{"formula": "gas-phase dissociative electron attachment e⁻ + AlH2(NEt2) → AlH2 + NEt2⁻", "xc": "r2SCAN-D4//ωB97X-D3(BJ)", "remark": "not checked against measurements", "thermochemical reaction threshold ΔE(0 K) [eV]": 3.10}
{"formula": "gas-phase ion-pair formation e⁻ + Ni(CO)(N2) → Ni(N2)⁻ (as loosely held pieces) + CO⁺ + e⁻", "xc": "r2SCAN-D4//ωB97X-D3(BJ)", "remark": "not checked against measurements; the double hybrid and the other functionals disagree", "thermochemical reaction threshold ΔE(0 K) [eV]": 16.22}
{"formula": "the gas-phase ion-pair formation e⁻ + IrO2I2 → IrOI2⁺ + O⁻ + e⁻", "xc": "PBE0-D3(BJ)//ωB97X-D3(BJ)", "remark": "not checked against measurements; a ground state's spin is unsure", "thermochemical reaction threshold ΔE(0 K) [eV]": 10.81}
{"formula": "OCH3⁻ formation by electron attachment to gas-phase CH3OO with loss of a neutral oxygen atom", "case": "parent molecule: methylperoxyl radical", "xc": "CCSD(T)//ωB97X-D3(BJ)", "remark": "not checked against measurements", "thermochemical reaction threshold ΔE(0 K) [eV]": 0.99}
{"formula": "gas-phase dissociative electron attachment e⁻ + WCl5(SMe) → WCl5 + SMe⁻", "xc": "PBE0-D3(BJ)//ωB97X-D3(BJ)", "remark": "not checked against measurements", "thermochemical reaction threshold ΔE(0 K) [eV]": -0.24}
{"formula": "gas-phase dissociative ionization e⁻ + ZrCp2Me2 → ZrCpMe2 + Cp⁺ + 2 e⁻", "xc": "PBE0-D3(BJ)//ωB97X-D3(BJ)", "remark": "not checked against measurements", "thermochemical reaction threshold ΔE(0 K) [eV]": 12.46}
{"formula": "gas-phase dissociative electron attachment e⁻ + InH3(py) → InH2(py)⁻ (as loosely held pieces) + H", "case": "py: pyridine", "xc": "CCSD(T)//ωB97X-D3(BJ)", "remark": "not checked against measurements", "thermochemical reaction threshold ΔE(0 K) [eV]": 2.08}
{"formula": "gas-phase ion-pair formation e⁻ + ZnMe(SiH3) → ZnMe⁺ + SiH3⁻ + e⁻", "xc": "r2SCAN-D4//ωB97X-D3(BJ)", "remark": "not checked against measurements", "thermochemical reaction threshold ΔE(0 K) [eV]": 8.99}
{"formula": "dissociative ionization of gaseous NbCl4(NCO) by electron impact to give NbCl4 + NCO⁺ + 2 e⁻", "xc": "PBE0-D3(BJ)//ωB97X-D3(BJ)", "remark": "not checked against measurements", "thermochemical reaction threshold ΔE(0 K) [eV]": 14.90}
{"formula": "electron-impact ion-pair formation from gas-phase IrCl(NH2) giving Ir(NH2)⁺ and Cl⁻", "xc": "PBE0-D3(BJ)//ωB97X-D3(BJ)", "remark": "not checked against measurements; a ground state's spin is unsure", "thermochemical reaction threshold ΔE(0 K) [eV]": 8.37}
{"formula": "gas-phase dissociative electron attachment e⁻ + ZnH(hmds) → Zn(hmds) + H⁻", "case": "hmds: bis(trimethylsilyl)amido", "xc": "B2GP-PLYP-D3(BJ)//ωB97X-D3(BJ)", "remark": "not checked against measurements", "thermochemical reaction threshold ΔE(0 K) [eV]": 2.89}
{"formula": "gas-phase dissociative electron attachment e⁻ + InBr3(SMe2) → InBr3⁻ + Me2S", "xc": "B2GP-PLYP-D3(BJ)//ωB97X-D3(BJ)", "remark": "not checked against measurements", "thermochemical reaction threshold ΔE(0 K) [eV]": -1.25}
{"formula": "the gas-phase dissociative ionization e⁻ + SbCl2(OMe) → SbCl(OMe)⁺ + Cl + 2 e⁻", "xc": "B2GP-PLYP-D3(BJ)//ωB97X-D3(BJ)", "remark": "not checked against measurements", "thermochemical reaction threshold ΔE(0 K) [eV]": 11.05}
{"formula": "the gas-phase dissociative ionization e⁻ + SnEtCl → SnCl⁺ + C2H5 + 2 e⁻", "xc": "PBE0-D3(BJ)//ωB97X-D3(BJ)", "remark": "not checked against measurements", "thermochemical reaction threshold ΔE(0 K) [eV]": 9.28}
{"formula": "electron-impact ion-pair formation from gas-phase CoHF2 giving CoF2⁺ and H⁻", "xc": "B2GP-PLYP-D3(BJ)//ωB97X-D3(BJ)", "remark": "not checked against measurements; spin-contaminated", "thermochemical reaction threshold ΔE(0 K) [eV]": 11.72}
{"formula": "gas-phase dissociative ionization e⁻ + SiI(OMe)2 → SiI(OMe)⁺ + OCH3 + 2 e⁻", "xc": "B2GP-PLYP-D3(BJ)//ωB97X-D3(BJ)", "remark": "not checked against measurements", "thermochemical reaction threshold ΔE(0 K) [eV]": 11.55}
{"formula": "electron-impact ion-pair formation from gas-phase InF3(CO) giving InF2(CO)⁺ and F⁻", "xc": "CCSD(T)//ωB97X-D3(BJ)", "remark": "not checked against measurements", "thermochemical reaction threshold ΔE(0 K) [eV]": 9.58}
{"formula": "the gas-phase dissociative electron attachment e⁻ + Y(SH) → Y + SH⁻", "xc": "ωB97M-V//ωB97X-D3(BJ)", "remark": "not checked against measurements; an atom's spin-orbit lowering may be too small", "thermochemical reaction threshold ΔE(0 K) [eV]": 1.58}
{"formula": "reaction PbOF2(g) + e⁻ → PbOF⁺(g) + F(g) + 2e⁻", "xc": "r2SCAN-D4//ωB97X-D3(BJ)", "remark": "not checked against measurements; a ground state's spin is unsure", "thermochemical reaction threshold ΔE(0 K) [eV]": 12.22}
{"formula": "dissociative electron capture by SiCl3(OH) in the gas phase giving SiCl3 + OH⁻", "xc": "CCSD(T)//ωB97X-D3(BJ)", "remark": "not checked against measurements", "thermochemical reaction threshold ΔE(0 K) [eV]": 3.80}
{"formula": "the gas-phase dissociative ionization e⁻ + BH2(NH3) → BH(NH3) + H⁺ + 2 e⁻", "xc": "CCSD(T)//ωB97X-D3(BJ)", "remark": "not checked against measurements; a ground state's spin is unsure; spin-contaminated", "thermochemical reaction threshold ΔE(0 K) [eV]": 17.75}
{"formula": "reaction YH2(OH)(g) + e⁻ → YH(OH)⁺(g) + H(g) + 2e⁻", "xc": "PBE0-D3(BJ)//ωB97X-D3(BJ)", "remark": "not checked against measurements", "thermochemical reaction threshold ΔE(0 K) [eV]": 8.72}
{"formula": "gas-phase negative ion formation via e⁻ + CClI2 → CClI + I⁻", "xc": "ωB97M-V//ωB97X-D3(BJ)", "remark": "not checked against measurements", "thermochemical reaction threshold ΔE(0 K) [eV]": -1.21}
{"formula": "gas-phase dissociative electron attachment e⁻ + ZnEt2(NHMe2) → ZnEt(NHMe2) + C2H5⁻", "xc": "B2GP-PLYP-D3(BJ)//ωB97X-D3(BJ)", "remark": "not checked against measurements", "thermochemical reaction threshold ΔE(0 K) [eV]": 3.19}
{"formula": "capture of a free electron by vapor-phase PH2(NCO) with dissociation to PH2⁻ + NCO", "xc": "r2SCAN-D4//ωB97X-D3(BJ)", "remark": "not checked against measurements", "thermochemical reaction threshold ΔE(0 K) [eV]": 2.27}
{"formula": "the gas-phase ion-pair formation e⁻ + WOS2 → WOS⁺ + S⁻ + e⁻", "xc": "PBE0-D3(BJ)//ωB97X-D3(BJ)", "remark": "not checked against measurements", "thermochemical reaction threshold ΔE(0 K) [eV]": 10.92}
{"formula": "gas-phase dissociative ionization e⁻ + PO(OMe) → PO + OCH3⁺ (rearranged) + 2 e⁻", "xc": "PBE0-D3(BJ)//ωB97X-D3(BJ)", "remark": "not checked against measurements", "thermochemical reaction threshold ΔE(0 K) [eV]": 11.51}
{"formula": "gas-phase dissociative electron attachment e⁻ + TiCpMe3 → TiCpMe2 + CH3⁻", "xc": "PBE0-D3(BJ)//ωB97X-D3(BJ)", "remark": "not checked against measurements", "thermochemical reaction threshold ΔE(0 K) [eV]": 2.36}
{"formula": "gas-phase dissociative electron attachment e⁻ + TiCp(OMe) → TiCp + OCH3⁻", "xc": "PBE0-D3(BJ)//ωB97X-D3(BJ)", "remark": "not checked against measurements; a ground state's spin is unsure", "thermochemical reaction threshold ΔE(0 K) [eV]": 3.46}
{"formula": "the gas-phase dissociative ionization e⁻ + InH3(PH3) → InH3 + PH3⁺ + 2 e⁻", "xc": "ωB97M-V//ωB97X-D3(BJ)", "remark": "not checked against measurements", "thermochemical reaction threshold ΔE(0 K) [eV]": 10.20}
{"formula": "gas-phase dissociative ionization e⁻ + PbMe2 → PbMe⁺ + CH3 + 2 e⁻", "xc": "CCSD(T)//ωB97X-D3(BJ)", "remark": "not checked against measurements", "thermochemical reaction threshold ΔE(0 K) [eV]": 8.64}
{"formula": "gas-phase dissociative electron attachment e⁻ + HfCl3(OMe) → HfCl2(OMe)⁻ + Cl", "xc": "B2GP-PLYP-D3(BJ)//ωB97X-D3(BJ)", "remark": "not checked against measurements", "thermochemical reaction threshold ΔE(0 K) [eV]": 4.37}